Computed values

gaseous TaCl2(OtBu), name: (tert-butoxo)dichlorotantalum | ωB97M-V//ωB97X-D3(BJ) (remark: not checked against measurements; spin-contaminated) | adiabatic ionization energy (AIE): 6.75 eV
gaseous Fe(CO)2, name: dicarbonyliron | r²SCAN-D4//ωB97X-D3(BJ) | adiabatic ionization energy (AIE): 6.64 eV
gaseous InCl(OiPr), name: chloro(isopropoxo)indium | CCSD(T)//ωB97X-D3(BJ) (remark: not checked against measurements; the ion is at best metastable) | adiabatic ionization energy (AIE): 7.48 eV
gaseous ZrO2, name: zirconium dioxide | r²SCAN-D4//ωB97X-D3(BJ) | adiabatic ionization energy (AIE): 8.90 eV
gaseous AlMe(CH2tBu), name: methyl(neopentyl)aluminium | ωB97M-V//ωB97X-D3(BJ) (remark: not checked against measurements) | adiabatic ionization energy (AIE): 5.57 eV
gaseous GaCl(NEtMe), name: chloro(ethylmethylamido)gallium | B2GP-PLYP-D3(BJ)//ωB97X-D3(BJ) (remark: not checked against measurements; the ion is at best metastable) | adiabatic ionization energy (AIE): 6.91 eV
gaseous CuCl(PH3), name: chloro(phosphine)copper | PBE0-D3(BJ)//ωB97X-D3(BJ) (remark: not checked against measurements; the double hybrid and the other functionals disagree) | adiabatic ionization energy (AIE): 9.08 eV
gaseous SnF4(CO), name: carbonyltetrafluorotin | r²SCAN-D4//ωB97X-D3(BJ) (remark: not checked against measurements; DFT may falsely share the charge between the ion's pieces) | AIE (cation is a loosely bound fragment complex): 11.94 eV
gaseous RuH2Cl, name: chlorodihydridoruthenium | B2GP-PLYP-D3(BJ)//ωB97X-D3(BJ) (remark: not checked against measurements; a species has a lower, rearranged form; a ground state's spin is unsure) | IE_ad (rearranged cation structure): 8.16 eV
gaseous FeCp, name: (cyclopentadienyl)iron | B2GP-PLYP-D3(BJ)//ωB97X-D3(BJ) (remark: this method's mean absolute error is over its lab check's limit; a ground state's spin is unsure) | adiabatic ionization energy (AIE): 6.67 eV
gaseous Cr(CO)6, name: hexacarbonylchromium | B2GP-PLYP-D3(BJ)//ωB97X-D3(BJ) (remark: this method's mean absolute error is over its lab check's limit; the double hybrid and the other functionals disagree) | adiabatic ionization energy (AIE): 9.23 eV
gaseous Ta(NEt)H2, name: (ethylimido)dihydridotantalum | ωB97M-V//ωB97X-D3(BJ) (remark: not checked against measurements) | adiabatic ionization energy (AIE): 7.06 eV
gaseous SiH2ClI, name: chloroiodosilane | r²SCAN-D4//ωB97X-D3(BJ) | adiabatic ionization energy (AIE): 9.62 eV
gaseous GaF2(NH2), name: amidodifluorogallium | r²SCAN-D4//ωB97X-D3(BJ) (remark: not checked against measurements) | adiabatic ionization energy (AIE): 10.13 eV | adiabatic electron affinity E<sub>ea</sub>: 1.09 eV | vertical detachment energy of the anion: 2.11 eV
gaseous tBuCl, name: tert-butyl chloride | B2GP-PLYP-D3(BJ)//ωB97X-D3(BJ) (remark: the ion is at best metastable) | adiabatic ionization energy (AIE): 10.30 eV
gaseous Rh(CO)2, name: dicarbonylrhodium | r²SCAN-D4//ωB97X-D3(BJ) (remark: not checked against measurements; a ground state's spin is unsure) | adiabatic ionization energy (AIE): 8.00 eV
gaseous BN, name: boron mononitride | ωB97M-V//ωB97X-D3(BJ) | adiabatic ionization energy (AIE): 11.12 eV | adiabatic electron affinity E<sub>ea</sub>: 2.93 eV
gaseous GaHEt2, name: diethylhydridogallium | ωB97M-V//ωB97X-D3(BJ) (remark: not checked against measurements) | adiabatic ionization energy (AIE): 8.30 eV
gaseous AlCl2(thf), name: dichloro(tetrahydrofuran)aluminium | ωB97M-V//ωB97X-D3(BJ) (remark: not checked against measurements) | adiabatic ionization energy (AIE): 5.49 eV
gaseous CrBr2, name: chromium dibromide | ωB97M-V//ωB97X-D3(BJ) (remark: not checked against measurements) | adiabatic ionization energy (AIE): 9.57 eV | vertical electron affinity: 2.40 eV | adiabatic electron affinity E<sub>ea</sub>: 2.75 eV | vertical detachment energy of the anion: 2.84 eV
gaseous GaCl2(NH2), name: amidodichlorogallium | PBE0-D3(BJ)//ωB97X-D3(BJ) (remark: not checked against measurements) | adiabatic ionization energy (AIE): 9.70 eV | adiabatic electron affinity E<sub>ea</sub>: 1.17 eV | vertical detachment energy of the anion: 2.68 eV
gaseous CH2SH, name: sulfanylmethyl radical | CCSD(T)//ωB97X-D3(BJ) | adiabatic ionization energy (AIE): 7.51 eV | adiabatic electron affinity E<sub>ea</sub>: 0.55 eV
gaseous C4H5N2 (SMILES C[N+]1=[C-][N]C=C1) | ωB97M-V//ωB97X-D3(BJ) (remark: not checked against measurements) | adiabatic ionization energy (AIE): 8.51 eV
gaseous CH2OH, name: hydroxymethyl radical | r²SCAN-D4//ωB97X-D3(BJ) | adiabatic ionization energy (AIE): 7.74 eV